Computed values

Q: What does r2SCAN+rVV10 give for Ba(OH)I (space group Pnma)?
A: The VB1–VB2 splitting is 0.00 eV.

Task: estimate the r2SCAN+rVV10 result for CsTl2ClF2 (space group P21/m).
Answer: VB1–VB2 splitting 0.22 eV

Q: What does r2SCAN give for Tl3(SeO4)F (space group P-43m, no. 215)?
A: The VB1–VB2 splitting is 0.00 eV.

Task: estimate the r2SCAN+rVV10 result for TcBr2 (technetium dibromide) (space group C2/m, no. 12).
Answer: VB1–VB2 splitting 0.77 eV

Q: What does r2SCAN+rVV10 give for C8H5MnO3 (space group P21/c, no. 14)?
A: The VB1–VB2 splitting is 0.00 eV.

Q: What does r2SCAN give for Sr4Al6O12(SO4) (strontium sulfoaluminate) (space group I-43m, no. 217)?
A: The VB1–VB2 splitting is 0.34 eV.

Q: What does r2SCAN+rVV10 give for C28H26Cu2N6S4 (space group P-1, no. 2)?
A: The VB1–VB2 splitting is 0.05 eV.

Task: estimate the r2SCAN+rVV10 result for SrPb3Se4 (space group I4/mmm, no. 139).
Answer: VB1–VB2 splitting 0.25 eV

Task: estimate the r2SCAN+rVV10 result for Ba2PCl (space group R-3m, no. 166).
Answer: VB1–VB2 splitting 0.00 eV

Q: What does r2SCAN give for K2Pd(SO4)2 (space group P-1)?
A: The VB1–VB2 splitting is 0.09 eV.

Task: estimate the r2SCAN result for Dy2Te4SO14 (space group P-1, no. 2).
Answer: VB1–VB2 splitting 0.01 eV

Q: What does r2SCAN+rVV10 give for C24H24N10O8Zn (space group P-1)?
A: The VB1–VB2 splitting is 0.00 eV.

Q: What does r2SCAN+rVV10 give for In4GeSe4 (space group Pa-3, no. 205)?
A: The VB1–VB2 splitting is 0.00 eV.

Task: estimate the r2SCAN result for AgPd2S3 (space group P-3m1, no. 164).
Answer: VB1–VB2 splitting 0.36 eV

Q: What does r2SCAN give for K2PbF4 (space group Pbam, no. 55)?
A: The VB1–VB2 splitting is 0.00 eV.

Q: What does r2SCAN give for AgGeO(AsO4) (space group C2/c, no. 15)?
A: The VB1–VB2 splitting is 0.11 eV.

Q: What does r2SCAN give for K3DyHo2O6 (space group C2/m, no. 12)?
A: The VB1–VB2 splitting is 0.00 eV.

Task: estimate the r2SCAN+rVV10 result for Na3Tm3TeSe8 (space group R-3m).
Answer: VB1–VB2 splitting 0.51 eV

Task: estimate the r2SCAN+rVV10 result for K5OBrCl2 (space group Immm).
Answer: VB1–VB2 splitting 0.50 eV

Task: estimate the r2SCAN+rVV10 result for K2Ag2ZrSe4 (space group C222, no. 21).
Answer: VB1–VB2 splitting 0.35 eV

Q: What does r2SCAN+rVV10 give for C28H36O2S4Si2 (space group P-1, no. 2)?
A: The VB1–VB2 splitting is 1.05 eV.

Q: What does r2SCAN give for Al5O7(OH) (space group P63mc, no. 186)?
A: The VB1–VB2 splitting is 0.00 eV.

Task: estimate the r2SCAN result for AuIrS2 (space group P2/c, no. 13).
Answer: VB1–VB2 splitting 0.90 eV

Task: estimate the r2SCAN+rVV10 result for C7H16NPSi (space group P21/m, no. 11).
Answer: VB1–VB2 splitting 0.03 eV

Q: What does r2SCAN+rVV10 give for C12H22F3OP (space group Cc)?
A: The VB1–VB2 splitting is 0.00 eV.

Q: What does r2SCAN+rVV10 give for Cs3CeAc3S8 (space group R-3m, no. 166)?
A: The VB1–VB2 splitting is 0.01 eV.

Q: What does r2SCAN give for La3YZr4O14 (space group R-3m, no. 166)?
A: The VB1–VB2 splitting is 0.00 eV.

Task: estimate the r2SCAN+rVV10 result for BaGeS2 (space group Pmc21, no. 26).
Answer: VB1–VB2 splitting 0.00 eV

Q: What does r2SCAN give for Sr2ZnTeS5 (space group Cmc21, no. 36)?
A: The VB1–VB2 splitting is 0.38 eV.

Task: estimate the r2SCAN result for CsCu5S3 (space group Pmma, no. 51).
Answer: VB1–VB2 splitting 0.08 eV

Q: What does r2SCAN give for γ-silver sulfide iodide?
A: The VB1–VB2 splitting is 0.30 eV.

Task: estimate the r2SCAN+rVV10 result for FrPb2Cl5 (space group I4/mcm, no. 140).
Answer: VB1–VB2 splitting 0.00 eV